## (11-20) Mg2CdZnSe4 surface (P3m1, #156), 10.4 Å thin film
HSE06 hybrid DFT results
conduction band minimum below the vacuum level: 3.50 eV

## SnSi5C3Ge3 (Pmm2, #25)
MS-PBEl results
D(E) averaged from about 0.4 eV below to about 0.4 eV above EF: 0.079 states/eV per atom

## BaMgZr2O6 (I-42m, #121)
SevenNet-0+D3(BJ) (machine-learned potential) results
volume per atom: 13.5 A^3/atom

## ScNi2Sb (Fm-3m, #225), Ga-on-Sb substitution, 1-in-8 replacement
revTPSS results
D(E) averaged from about 0.4 eV below to about 0.4 eV above EF: 0.515 states/eV per atom